Relaxed structures from a DFT study of interstitial La at the perfect 60° dislocation in Si (Fd-3m)

They can include metastable forms and reference structures, such as a clean host or a free molecule. Learned potentials proposed many of the starting structures, and made any amorphous part.

The defect in the dipole's cell (LaSi576, charge +2, net moment 1 μB), relaxed in r2SCAN:
577
Lattice="18.2425 -18.9558 -1.0481 21.6862 18.9558 0.6063 0 0 15.3992" pbc="T T T"
Si 23.81 -0.396 -0.172
Si 25.929 0.51 -0.241
Si 17.623 -2.756 -0.059
Si 19.828 -16.195 0.006
Si 22.113 -15.397 0.02
Si 15.474 -3.593 0.008
Si 22.086 -3.554 -0.033
Si 24.292 -2.735 -0.02
Si 15.495 -15.422 0.058
Si 15.641 -13.072 0.129
Si 22.274 -13.028 0.07
Si 24.548 -12.267 0.112
Si 17.847 -12.242 0.085
Si 17.889 -9.883 0.105
Si 24.591 -9.872 0.11
Si 20.1 -9.079 0.082
Si 13.498 -6.829 0.143
Si 20.044 -6.716 0.052
Si 26.838 -6.649 0.126
Si 15.64 -5.946 0.086
Si 22.255 -5.92 0.051
Si 29.092 -3.308 0.146
Si 11.3 -3.176 0.142
Si 13.54 -9.147 0.171
Si 26.848 -9.076 0.171
Si 29.093 -5.766 0.194
Si 11.339 -9.877 0.336
Si 31.544 -2.644 0.349
Si 10.893 -0.929 0.331
Si 32.274 -0.349 0.374
Si 9.13 -6.138 0.478
Si 38.808 -0.421 0.506
Si 34.538 0.406 0.498
Si 6.915 -6.778 0.599
Si 9.146 -3.853 0.586
Si 34.963 2.743 0.714
Si 4.996 -2.742 0.752
Si 30.793 3.844 0.871
Si 33.025 6.772 0.871
Si 5.439 -0.407 0.966
Si 7.713 0.313 1.037
Si 1.157 0.418 0.971
Si 30.806 6.134 0.988
Si 29.043 0.931 1.06
Si 8.401 2.623 1.133
Si 28.597 9.873 1.133
Si 28.631 3.171 1.323
Si 10.84 3.292 1.343
Si 10.84 5.745 1.298
Si 26.429 6.831 1.316
Si 13.09 9.058 1.316
Si 26.397 9.148 1.296
Si 24.306 13.072 1.343
Si 24.425 3.63 1.445
Si 17.673 5.918 1.43
Si 24.279 5.973 1.374
Si 13.093 6.633 1.361
Si 19.882 6.718 1.425
Si 19.837 9.08 1.396
Si 15.345 9.86 1.373
Si 22.046 9.888 1.368
Si 22.1 12.245 1.39
Si 15.4 12.254 1.368
Si 17.672 13.021 1.41
Si 24.464 15.423 1.414
Si 15.617 2.729 1.496
Si 22.292 2.764 1.532
Si 17.823 3.553 1.513
Si 17.85 15.389 1.455
Si 20.132 16.193 1.471
Si 13.973 -0.454 1.676
Si 20.532 -0.404 1.732
Si 27.11 -0.293 1.696
Si 16.111 0.393 1.666
Si 22.707 0.425 1.739
Si 18.766 -15.391 1.942
Si 18.75 -3.562 1.884
Si 25.484 -3.502 1.942
Si 14.374 -2.804 1.927
Si 20.933 -2.751 1.874
Si 16.529 -16.228 1.963
Si 18.931 -13.031 2
Si 21.17 -12.232 1.996
Si 21.217 -9.864 2.007
Si 16.798 -9.089 2.035
Si 23.455 -9.078 2.025
Si 16.736 -6.737 2.012
Si 23.41 -6.697 1.989
Si 18.921 -5.921 1.969
Si 25.646 -5.886 2.025
Si 12.364 -3.905 2.046
Si 27.715 -2.635 1.974
Si 14.586 -12.25 2.062
Si 14.613 -9.915 2.092
Si 27.973 -9.922 2.113
Si 30.241 -6.63 2.131
Si 12.435 -6.188 2.121
Si 32.53 -5.89 2.244
Si 31.311 0.776 2.173
Si 10.236 -9.16 2.3
Si 32.676 -3.506 2.261
Si 35.014 -2.763 2.344
Si 10.23 -6.86 2.364
Si 35.52 -0.432 2.423
Si 5.867 -5.96 2.547
Si 8.128 -2.948 2.545
Si 37.788 0.39 2.451
Si 5.942 -3.633 2.646
Si 33.987 3.637 2.658
Si 10.847 -0.896 2.776
Si 31.776 2.991 2.755
Si 34.064 5.964 2.768
Si 2.198 -0.394 2.896
Si 4.485 0.409 2.935
Si 8.569 -0.666 2.958
Si 4.956 2.747 2.993
Si 29.711 6.832 2.962
Si 29.698 9.136 3.028
Si 7.301 3.468 3.06
Si 7.419 5.859 3.094
Si 27.542 6.066 3.221
Si 9.708 6.599 3.2
Si 11.964 9.892 3.224
Si 25.309 9.939 3.218
Si 12.147 2.627 3.323
Si 27.612 3.739 3.339
Si 14.284 5.879 3.307
Si 16.518 6.695 3.343
Si 23.18 6.745 3.307
Si 16.484 9.074 3.307
Si 23.134 9.096 3.287
Si 18.722 9.863 3.322
Si 18.78 12.231 3.332
Si 25.348 12.265 3.254
Si 21.019 13.034 3.326
Si 25.515 2.84 3.374
Si 14.392 3.496 3.385
Si 21.162 3.57 3.44
Si 21 5.927 3.356
Si 21.2 15.393 3.385
Si 23.442 16.224 3.368
Si 12.688 0.308 3.504
Si 18.983 2.755 3.459
Si 17.217 -0.42 3.633
Si 19.379 0.409 3.627
Si 23.91 -0.386 3.688
Si 26.055 0.548 3.691
Si 22.095 -3.548 3.824
Si 17.629 -2.762 3.798
Si 19.827 -16.192 3.857
Si 15.491 -15.411 3.899
Si 22.108 -15.39 3.869
Si 22.271 -13.024 3.919
Si 17.849 -12.24 3.934
Si 20.102 -9.077 3.931
Si 20.047 -6.712 3.899
Si 15.638 -5.954 3.942
Si 22.26 -5.915 3.902
Si 15.484 -3.599 3.853
Si 11.222 -2.997 3.855
Si 24.311 -2.732 3.854
La 29.174 -0.505 3.87
Si 15.638 -13.06 3.97
Si 24.545 -12.266 3.96
Si 17.89 -9.881 3.954
Si 24.586 -9.874 3.959
Si 26.843 -9.086 4.02
Si 13.51 -6.872 4.048
Si 26.816 -6.663 3.978
Si 29.089 -5.846 4.049
Si 29.061 -3.429 4.029
Si 13.54 -9.183 4.051
Si 11.333 -9.906 4.192
Si 31.601 -2.671 4.197
Si 32.19 -0.285 4.186
Si 9.138 -6.095 4.316
Si 34.504 0.448 4.341
Si 6.924 -6.754 4.44
Si 9.137 -3.796 4.41
Si 38.818 -0.428 4.363
Si 5.021 -2.744 4.619
Si 34.946 2.774 4.562
Si 33.009 6.739 4.731
Si 1.144 0.423 4.814
Si 30.776 3.776 4.761
Si 30.792 6.081 4.849
Si 5.541 -0.419 4.857
Si 7.884 0.292 4.975
Si 8.434 2.629 4.994
Si 28.6 9.893 4.977
Si 26.421 6.859 5.119
Si 26.395 9.171 5.119
Si 10.856 3.3 5.201
Si 10.846 5.75 5.152
Si 24.287 5.959 5.225
Si 13.097 6.635 5.213
Si 13.092 9.059 5.17
Si 19.836 9.078 5.248
Si 15.347 9.859 5.225
Si 22.047 9.886 5.221
Si 22.102 12.246 5.243
Si 15.403 12.251 5.224
Si 24.312 13.068 5.205
Si 15.606 2.729 5.343
Si 28.688 2.945 5.272
Si 24.423 3.608 5.308
Si 17.669 5.914 5.282
Si 19.881 6.713 5.279
Si 17.675 13.016 5.261
Si 17.853 15.38 5.313
Si 24.48 15.422 5.278
Si 20.132 16.189 5.321
Si 22.283 2.764 5.379
Si 17.819 3.547 5.364
Si 13.84 -0.5 5.498
Si 16.005 0.381 5.5
Si 20.543 -0.409 5.561
Si 22.704 0.425 5.558
Si 18.752 -3.568 5.737
Si 20.933 -2.755 5.727
Si 16.518 -16.223 5.811
Si 18.76 -15.394 5.793
Si 21.168 -12.235 5.848
Si 23.408 -6.702 5.843
Si 18.926 -5.926 5.821
Si 12.29 -3.737 5.808
Si 25.509 -3.515 5.812
Si 14.376 -2.808 5.764
Si 27.094 -0.35 5.821
Si 18.928 -13.034 5.851
Si 14.591 -12.274 5.92
Si 21.215 -9.866 5.858
Si 16.798 -9.092 5.886
Si 23.454 -9.082 5.877
Si 16.742 -6.738 5.863
Si 12.386 -6.062 5.937
Si 25.647 -5.897 5.891
Si 27.767 -2.679 5.937
Si 14.625 -9.947 5.953
Si 27.974 -9.917 5.967
Si 30.243 -6.628 6.014
Si 10.238 -9.144 6.14
Si 32.53 -5.871 6.089
Si 10.22 -6.841 6.202
Si 32.69 -3.477 6.154
Si 35.026 -2.755 6.199
Si 31.35 0.653 6.222
Si 35.501 -0.421 6.27
Si 37.78 0.395 6.288
Si 5.885 -5.955 6.402
Si 8.189 -2.948 6.418
Si 5.986 -3.625 6.51
Si 29.033 0.896 6.526
Si 33.991 3.623 6.534
Si 31.792 2.944 6.626
Si 34.066 5.952 6.626
Si 2.177 -0.39 6.726
Si 4.445 0.421 6.744
Si 4.955 2.753 6.835
Si 29.705 6.848 6.804
Si 8.772 -0.724 6.915
Si 7.301 3.483 6.9
Si 7.418 5.87 6.94
Si 29.7 9.15 6.868
Si 27.505 6.157 7.035
Si 9.708 6.605 7.048
Si 27.567 3.867 7.111
Si 23.141 9.094 7.137
Si 11.967 9.895 7.079
Si 25.326 9.914 7.077
Si 25.366 12.252 7.109
Si 12.149 2.596 7.182
Si 25.528 2.827 7.241
Si 14.389 3.486 7.239
Si 14.281 5.871 7.16
Si 21.008 5.924 7.208
Si 16.514 6.69 7.194
Si 23.191 6.741 7.158
Si 16.482 9.069 7.159
Si 18.719 9.861 7.173
Si 18.777 12.227 7.185
Si 21.014 13.032 7.176
Si 21.192 15.39 7.236
Si 23.428 16.229 7.211
Si 18.986 2.753 7.31
Si 21.167 3.564 7.297
Si 17.214 -0.415 7.447
Si 12.752 0.282 7.426
Si 23.777 -0.411 7.536
Si 19.389 0.407 7.457
Si 17.621 -2.756 7.642
Si 25.886 0.492 7.621
Si 19.829 -16.195 7.707
Si 22.113 -15.397 7.721
Si 15.473 -3.594 7.707
Si 22.09 -3.559 7.674
Si 24.298 -2.74 7.706
Si 15.486 -15.424 7.76
Si 15.637 -13.074 7.83
Si 22.274 -13.029 7.771
Si 24.548 -12.268 7.813
Si 17.844 -12.244 7.785
Si 17.888 -9.885 7.805
Si 24.591 -9.874 7.812
Si 20.099 -9.082 7.782
Si 13.498 -6.829 7.842
Si 20.042 -6.719 7.753
Si 26.842 -6.655 7.835
Si 15.639 -5.946 7.786
Si 22.254 -5.923 7.756
Si 11.299 -3.177 7.84
Si 13.539 -9.147 7.871
Si 26.849 -9.079 7.873
Si 29.099 -5.782 7.911
Si 29.115 -3.335 7.875
Si 11.34 -9.876 8.037
Si 10.893 -0.929 8.03
Si 31.552 -2.642 8.061
Si 32.238 -0.338 8.136
Si 9.129 -6.14 8.177
Si 38.814 -0.421 8.213
Si 34.513 0.406 8.214
Si 6.915 -6.781 8.297
Si 9.145 -3.854 8.284
Si 34.951 2.74 8.424
Si 4.996 -2.743 8.452
Si 30.79 3.848 8.593
Si 33.024 6.774 8.575
Si 5.44 -0.407 8.665
Si 7.714 0.313 8.736
Si 1.16 0.418 8.672
Si 30.809 6.135 8.69
Si 8.401 2.623 8.832
Si 28.597 9.869 8.831
Si 29.042 0.911 8.939
Si 28.635 3.168 9.029
Si 10.841 3.291 9.042
Si 10.84 5.745 8.998
Si 26.437 6.811 9.014
Si 13.091 9.057 9.023
Si 26.401 9.133 8.992
Si 24.307 13.071 9.042
Si 17.673 5.918 9.13
Si 24.287 5.952 9.084
Si 13.093 6.632 9.062
Si 19.883 6.716 9.126
Si 19.837 9.079 9.096
Si 15.345 9.863 9.073
Si 22.046 9.887 9.067
Si 22.1 12.245 9.089
Si 15.399 12.258 9.074
Si 17.673 13.022 9.111
Si 24.465 15.422 9.114
Si 15.617 2.729 9.196
Si 22.293 2.755 9.238
Si 17.823 3.553 9.214
Si 24.437 3.602 9.17
Si 17.857 15.388 9.172
Si 20.136 16.193 9.175
Si 13.973 -0.454 9.375
Si 20.517 -0.412 9.435
Si 16.111 0.393 9.365
Si 27.172 -0.311 9.494
Si 22.687 0.413 9.451
Si 18.762 -15.393 9.642
Si 18.747 -3.566 9.583
Si 14.373 -2.803 9.626
Si 20.929 -2.757 9.577
Si 16.525 -16.232 9.663
Si 18.93 -13.033 9.699
Si 21.168 -12.233 9.696
Si 21.217 -9.866 9.707
Si 16.795 -9.093 9.735
Si 23.455 -9.079 9.726
Si 16.734 -6.74 9.712
Si 23.414 -6.7 9.691
Si 18.918 -5.925 9.67
Si 25.65 -5.888 9.733
Si 12.363 -3.905 9.745
Si 25.537 -3.505 9.655
Si 27.783 -2.624 9.719
Si 14.579 -12.255 9.763
Si 14.611 -9.919 9.792
Si 27.974 -9.923 9.817
Si 12.436 -6.187 9.82
Si 30.236 -6.632 9.854
Si 32.524 -5.885 9.947
Si 10.237 -9.158 10
Si 32.655 -3.501 9.99
Si 35.001 -2.76 10.049
Si 31.201 0.714 9.965
Si 10.23 -6.858 10.063
Si 35.513 -0.431 10.132
Si 37.781 0.387 10.15
Si 5.868 -5.96 10.245
Si 8.128 -2.948 10.244
Si 5.942 -3.634 10.345
Si 33.963 3.623 10.366
Si 10.847 -0.896 10.474
Si 31.76 2.943 10.454
Si 34.059 5.952 10.469
Si 2.201 -0.394 10.596
Si 4.487 0.409 10.635
Si 8.57 -0.666 10.657
Si 4.957 2.747 10.693
Si 29.714 6.834 10.665
Si 29.699 9.137 10.728
Si 7.302 3.468 10.76
Si 7.419 5.859 10.794
Si 27.547 6.061 10.928
Si 9.708 6.598 10.9
Si 11.964 9.894 10.93
Si 25.311 9.935 10.913
Si 12.146 2.627 11.023
Si 14.284 5.879 11.008
Si 16.517 6.696 11.042
Si 23.18 6.746 11.005
Si 16.483 9.076 11.007
Si 23.134 9.097 10.984
Si 18.721 9.864 11.021
Si 18.78 12.231 11.033
Si 25.349 12.263 10.951
Si 21.019 13.036 11.025
Si 25.546 2.807 11.105
Si 14.392 3.497 11.085
Si 21.163 3.568 11.143
Si 27.631 3.737 11.054
Si 21.001 5.926 11.057
Si 21.203 15.394 11.089
Si 23.445 16.225 11.069
Si 12.688 0.309 11.203
Si 18.983 2.755 11.161
Si 17.213 -0.419 11.335
Si 19.374 0.409 11.331
Si 23.906 -0.392 11.39
Si 26.066 0.497 11.399
Si 22.1 -3.553 11.52
Si 17.628 -2.762 11.497
Si 24.315 -2.738 11.545
Si 19.827 -16.192 11.555
Si 15.474 -15.424 11.596
Si 22.108 -15.39 11.568
Si 22.272 -13.024 11.619
Si 17.843 -12.246 11.633
Si 20.1 -9.081 11.63
Si 20.045 -6.716 11.599
Si 15.639 -5.952 11.641
Si 22.258 -5.92 11.601
Si 15.482 -3.598 11.552
Si 11.222 -2.996 11.555
Si 15.633 -13.071 11.668
Si 24.545 -12.264 11.659
Si 17.888 -9.885 11.653
Si 24.59 -9.871 11.659
Si 26.847 -9.077 11.72
Si 13.511 -6.868 11.747
Si 26.838 -6.653 11.678
Si 29.089 -5.769 11.743
Si 29.083 -3.319 11.697
Si 13.545 -9.178 11.75
Si 11.339 -9.898 11.892
Si 31.511 -2.644 11.89
Si 32.09 -0.316 11.893
Si 9.139 -6.093 12.015
Si 34.426 0.413 12.021
Si 6.925 -6.751 12.14
Si 9.137 -3.795 12.109
Si 38.818 -0.427 12.059
Si 5.023 -2.744 12.318
Si 34.933 2.739 12.254
Si 33.018 6.75 12.43
Si 1.144 0.423 12.513
Si 30.803 3.794 12.457
Si 5.542 -0.419 12.557
Si 30.803 6.093 12.55
Si 7.885 0.292 12.675
Si 8.434 2.629 12.694
Si 28.601 9.897 12.676
Si 26.421 6.866 12.818
Si 26.395 9.177 12.818
Si 10.856 3.3 12.901
Si 10.846 5.749 12.853
Si 24.286 5.969 12.922
Si 13.097 6.635 12.914
Si 13.091 9.058 12.872
Si 19.836 9.079 12.947
Si 15.345 9.86 12.925
Si 22.046 9.891 12.916
Si 22.101 12.249 12.94
Si 15.4 12.252 12.924
Si 24.313 13.067 12.901
Si 15.605 2.729 13.043
Si 28.715 2.996 12.998
Si 24.428 3.619 13.003
Si 17.669 5.915 12.981
Si 19.88 6.715 12.977
Si 17.672 13.017 12.961
Si 17.847 15.382 13.012
Si 24.483 15.422 12.977
Si 20.128 16.189 13.021
Si 22.29 2.764 13.08
Si 17.817 3.548 13.063
Si 13.839 -0.499 13.198
Si 16.004 0.382 13.201
Si 20.542 -0.407 13.265
Si 22.704 0.423 13.255
Si 18.751 -3.567 13.434
Si 20.932 -2.754 13.42
Si 27.235 -0.326 13.375
Si 16.516 -16.227 13.505
Si 18.758 -15.395 13.49
Si 18.927 -13.035 13.549
Si 21.167 -12.236 13.547
Si 23.41 -6.703 13.54
Si 18.927 -5.924 13.519
Si 12.291 -3.735 13.509
Si 25.529 -3.512 13.502
Si 14.377 -2.806 13.464
Si 14.598 -12.269 13.618
Si 21.214 -9.868 13.557
Si 16.801 -9.09 13.586
Si 23.453 -9.083 13.575
Si 16.743 -6.736 13.562
Si 12.388 -6.059 13.636
Si 25.645 -5.893 13.58
Si 27.775 -2.644 13.57
Si 14.629 -9.944 13.652
Si 27.974 -9.916 13.664
Si 30.232 -6.616 13.691
Si 10.242 -9.139 13.839
Si 32.522 -5.874 13.79
Si 32.65 -3.484 13.819
Si 10.223 -6.836 13.902
Si 34.998 -2.755 13.888
Si 35.49 -0.421 13.935
Si 31.383 0.665 13.887
Si 37.771 0.391 13.979
Si 29.098 0.878 14.033
Si 5.885 -5.954 14.102
Si 8.19 -2.947 14.119
Si 5.987 -3.624 14.21
Si 34.009 3.632 14.223
Si 31.823 2.943 14.315
Si 34.076 5.957 14.323
Si 2.176 -0.39 14.424
Si 4.444 0.421 14.444
Si 4.954 2.753 14.534
Si 29.709 6.859 14.501
Si 8.773 -0.723 14.615
Si 7.301 3.483 14.6
Si 7.418 5.87 14.639
Si 29.703 9.159 14.569
Si 27.504 6.187 14.743
Si 9.707 6.606 14.748
Si 27.574 3.904 14.811
Si 23.185 6.755 14.85
Si 23.138 9.104 14.833
Si 11.963 9.904 14.776
Si 25.325 9.92 14.775
Si 25.366 12.256 14.808
Si 12.149 2.596 14.882
Si 25.538 2.851 14.931
Si 14.389 3.486 14.939
Si 14.281 5.87 14.86
Si 21.007 5.927 14.905
Si 16.514 6.69 14.894
Si 16.482 9.069 14.857
Si 18.719 9.862 14.872
Si 18.777 12.228 14.882
Si 21.014 13.032 14.875
Si 21.193 15.391 14.933
Si 23.428 16.228 14.909
Si 18.985 2.756 15.008
Si 21.166 3.567 14.991
Si 17.215 -0.414 15.149
Si 12.751 0.283 15.127
Si 19.389 0.41 15.157
